Simulation summary

Within r2SCAN+rVV10, a substrate-free HfO2 film with a thickness of 5 cation layers, cut parallel to the (111) plane of the polar Pca21 crystal (polar c axis, 4 O adsorbed as peroxide per 45 Å² cell on each surface) (remark: not checked against measurements; the relaxation didn't fully converge; unsure, as the film's gap is nearly or fully closed in r2SCAN+rVV10; without spin, though a triplet is lower in r2SCAN+rVV10) is found to have a vacuum-level shift on going from the negatively to the positively polarised face of 0.59 eV.